Calculated properties

antipolar Pbca Hf0.5Zr0.5O2 (100) slab in vacuum (6 cation layers), indexed on a 10.0 × 5.2 × 5.1 Å cell, Hf and Zr in alternate planes, with 4 H2O taken up on each face per 27 Å² cell by r²SCAN+rVV10 (remark: not checked against measurements) → eff. coordination no., cation layer 1 from the surface, avg. of both faces 6.8, eff. coordination no., cation layer 2 from the surface, avg. of both faces 6.9, eff. coordination no., cation layer 3 from the surface, avg. of both faces 6.9
free-standing ZrO2 slab (parent phase: monoclinic P21/c, orientation: (-111), cation layers: 8), with 4 × (O replaced by 2 F) on each face per 44 Å² cell by r²SCAN+rVV10 (remark: not checked against measurements) → eff. coordination no., cation layer 1 from the surface, avg. of both faces 6.6, eff. coordination no., cation layer 2 from the surface, avg. of both faces 6.8, eff. coordination no., cation layer 3 from the surface, avg. of both faces 6.7, eff. coordination no., cation layer 4 from the surface, avg. of both faces 6.7